Computed values

| crystal | system | functional | Bader net atomic charge of the reacting W at the saddle point [e] | Bader net atomic charge of the reacting C at the saddle point [e] | Bader net atomic charge of the reacting H at the saddle point [e] |
|---|---|---|---|---|---|
| bare W(110) | reaction MoO2(acac)2 → C10H13MoO6* + H* (by C-H scission; MoO2(acac)2 = bis(acetylacetonato)dioxomolybdenum) at a full inhibitor layer of (dimethylamino)trimethylsilane (bound by SiMe3(NMe2) → SiC5H14N* + ½ H2; 2.0 per nm²), less one molecule per cell,, 1.48 nm² cell | r2SCAN+rVV10 | 0.29 | -0.18 | -0.13 |